DFT results

Calculations on a two-dimensional (2D) nanosheet of SnTiS4 (P2/m) (2 layers) with vdW-DF-cx (remark: doubtful) yield a density of states within about 0.2 eV of the Fermi level of 0.138 states/eV per atom.